First-principles data

Calculations on YH2S2Cl [P21/m] with r2SCAN yield a mean electronic relative permittivity of 3.911 and a long-wavelength refractive index (mean over directions) of 1.978.

Calculations on TiNbGa6 [#123] (on the lattice of TiNbAl6) with r2SCAN yield a resistivity at 300 K of 21.7 μΩ cm.

With LDA, we obtain for Zn4As2IBr [I-4] (+1.6% biaxial strain in the (100) plane) a computed smallest direct gap of 1.045 eV.

With rSCAN, we obtain for Cu7Si [#225] a formation energy of -0.03 eV per atom.

Calculations on Y2ZnAl6 [#12] with HSE06 yield a computed band gap of 0.00 eV.

Calculations on NaLiRaSnSe4 [#82] (+1.2% uniaxial strain along [001]) with r2SCAN yield a lattice constant a of 7.370 Å, a lattice constant c of 8.745 Å, a density of 4.827 g/cm³, a mean distance to the nearest neighbour of 2.708 Å, a shortest distance from Sn to its first shell of neighbours of 2.536 Å and a longest distance from Sn to its first shell of neighbours of 2.536 Å.

Calculations on Rb2NaRhI4Br2 [#12] (at 4 GPa) with r2SCAN yield a static dielectric constant of 8.0.

Calculations on TaTi2CN2 [#8] with PBEsol yield a resistivity times mean free path, ρλ (mean over directions) of 11.03 10⁻¹⁶ Ω m², a Poisson's ratio (Hill average) of 0.271, a longitudinal speed of sound in a polycrystal of 7.518 km/s, a transverse speed of sound in a polycrystal of 4.214 km/s and an elastic Debye temperature of 644.0 K.

With PBEsol, we obtain for CsAg3Br4 [#221] a formation energy of -0.50 eV per atom.

With r2SCAN, we obtain for CdZn4S2Te3 [R3m] (+1.6% biaxial strain in the (10-10) plane, other dimensions held) a lowest optical phonon at the zone centre (negative if imaginary) of 29.52 cm⁻¹.

Calculations on FeCo5Al3Si3 [#44] with LDA (remark: doubtful: it includes the strain energy of another functional's geometry) yield an energy of mixing from Co2AlSi and Fe2AlSi in the Fm-3m structure of -4.145 meV/atom.

With LDA, we obtain for PdSi2 [#225] a density of states within about 0.2 eV of the Fermi level of 0.313 states/eV per atom and a mean Fermi velocity of 7.659 10⁵ m/s.